Pt7Ni4 [P-1], +2% biaxial strain in the (010) plane | MEAM (force field) | strain energy: 9.348 meV/atom | half-trace of the in-plane stress tensor (compression negative): 5.338 GPa
zinc telluride [P63mc], biaxially strained by +1% in the (0001) plane | GGA-PBEsol | strain energy: 1.487 meV/atom | half-trace of the in-plane stress tensor (compression negative): 1.038 GPa
Al2InGa5As7Sb [Pm], -1% axial strain in the [001] direction | r2SCAN meta-GGA | strain energy: 0.940 meV/atom | axial stress under uniaxial loading (tensile positive): -1.213 GPa
SnPbSeTe [P4/nmm], -1.5% biaxial strain in the (001) plane | r2SCAN+rVV10 (remark: doubtful) | strain energy: 6.309 meV/atom